{"formula": "pristine (111) facet of Ni", "case": "ordered monolayer of the thiol C6H6S (R-SH → RS* + ½ H2, R = phenyl), packing density 3.85 molecules/nm², 2 per supercell", "xc": "r2SCAN+rVV10 on rev-vdW-DF2 geometries", "remark": "not checked against measurements; uncertain by about 0.2 μB; a ring has leant over, and binds through its carbons", "change in spin moment of the ferromagnetic slab upon adsorption [μB per molecule]": -0.9}
{"formula": "pristine (0001) facet of Co", "case": "ordered monolayer of the thiol C12H10S (R-SH → RS* + ½ H2, R = biphenyl-4-yl), packing density 3.17 molecules/nm², 1 per supercell", "xc": "BEEF-vdW on rev-vdW-DF2 geometries", "remark": "not checked against measurements; uncertain by about 0.2 μB", "change in spin moment of the ferromagnetic slab upon adsorption [μB per molecule]": -0.6}